{"compound": "reaction SiH3N(CH3)2* → N(CH3)2* + SiH3* on Si-terminated C54-TiSi2(111) precovered with 3.7 N(CH3)2 per nm²", "system": "1.36 nm² of surface per periodic cell", "method": "RPBE//rev-vdW-DF2", "remark": "the layer rearranges into a higher form than its reference, and a lower one may exist; the barrier may be far too high, as the top wasn't joined to the reactant; no saddle, as the path falls straight to the products", "maximum energy along the proposed reaction path, relative to the gas-phase reactant [eV]": 2.15}
{"compound": "the reaction AlH(CH3)2* → AlH(CH3)* + CH3* on Al-terminated RuAl(100) precovered with 3.1 (Cp) per nm²", "system": "1.61 nm² cell", "method": "r2SCAN+rVV10//rev-vdW-DF2", "remark": "the same calculation in rev-vdW-DF2 missed its lab check on clean surfaces' barriers; any barrier to entering the layer is left out; no saddle, and the path may rise further", "maximum energy along the proposed reaction path, relative to the gas-phase reactant [eV]": -0.68}
{"compound": "the reaction Cu(iPr-amd)* → Cu* + iPr-amd* on Al-terminated θ-CuAl2(001) precovered with 16.4 H per nm²", "system": "1.83 nm² cell, iPr-amd: N,N'-diisopropylacetamidinate", "method": "optB88-vdW//rev-vdW-DF2", "remark": "the same calculation in rev-vdW-DF2 missed its lab check on clean surfaces' barriers; the surface itself rearranges; the layer rearranges into a higher form than its reference, and a lower one may exist; may include a further rebuilding of the surface; the barrier may be far too high, as the top wasn't joined to the reactant; any barrier to entering the layer is left out; no saddle, as the path falls straight to the products", "maximum energy along the proposed reaction path, relative to the gas-phase reactant [eV]": -2.60}
{"compound": "Al(CH3)3* → Al(CH3)2* + CH3* step on a mixed Al/Ir-terminated IrAl(110) slab carrying 2.9 co-adsorbed PF3 per nm²", "system": "1.02 nm² of surface per periodic cell", "method": "rev-vdW-DF2", "remark": "this method missed its lab check on clean surfaces' barriers; no saddle, as the path falls straight to the products", "maximum energy along the proposed reaction path, relative to the gas-phase reactant [eV]": -1.29}
{"compound": "the reaction Ir(CH2CHCH2)3* → Ir(CH2CHCH2)2(CH2CHCH)* + H* on Ir(111) precovered with 5.0 O per nm²", "system": "1.61 nm² cell", "method": "optB88-vdW//rev-vdW-DF2", "remark": "the same calculation in rev-vdW-DF2 missed its lab check on clean surfaces' barriers; the barrier may be far too high, as the top wasn't joined to the reactant; the barrier may be too low, as DFT didn't follow the whole path; any barrier to entering the layer is left out; no saddle, as the path falls straight to the products", "maximum energy along the proposed reaction path, relative to the gas-phase reactant [eV]": -1.06}
{"compound": "the reaction Ru(C6H6)(chd)* → Ru(C6H6)* + chd* on Ru(10-15) precovered with 5.9 O per nm²", "system": "1.69 nm² cell, chd: 1,3-cyclohexadiene", "method": "RPBE//rev-vdW-DF2", "remark": "the barrier may be far too high, as the path may not begin at the reactant's lowest pose; the layer rearranges into a higher form than its reference, and a lower one may exist; the search may have missed a lower arrangement of the layer; no saddle was found on the path", "maximum energy along the proposed reaction path, relative to the gas-phase reactant [eV]": 0.15, "adsorbate-induced change in the proposed pathway's maximum energy with respect to the clean surface (gas reference) [eV]": 0.79}
{"compound": "dissociation step Al(C2H5)3(ad) → Al(C2H5)2(ad) + C2H5(ad) on Al/Co-terminated CoAl(110) precovered with 17.6 × 10¹⁴ Co atoms/cm²", "system": "0.91 nm² of surface per periodic cell", "method": "r2SCAN+rVV10//rev-vdW-DF2", "remark": "the same calculation in rev-vdW-DF2 missed its lab check on clean surfaces' barriers; the barrier may be far too high, as the path may not begin at the reactant's lowest pose; the energy of spin polarization is rev-vdW-DF2's; the barrier may be far too high, as the top wasn't joined to the reactant; the barrier may be too low, as DFT didn't follow the whole path; no saddle, as the path falls straight to the products; the slab's lower magnetic state isn't used", "maximum energy along the proposed reaction path, relative to the gas-phase reactant [eV]": -2.27}
{"compound": "dissociation SiH4* → SiH3* + H* on the mixed Ru/Si-terminated RuSi(110) surface (CsCl structure) precovered with 16.5 Ru atoms per nm²", "system": "0.97 nm² of surface per periodic cell", "method": "r2SCAN+rVV10//rev-vdW-DF2", "remark": "the same calculation in rev-vdW-DF2 missed its lab check on clean surfaces' barriers; may include the slab's own magnetism; the program warned about an electronic state; no saddle, as the path falls straight to the products; a reactant or product has no intact minimum; further bonds break past the saddle", "maximum energy along the proposed reaction path, relative to the gas-phase reactant [eV]": -3.33}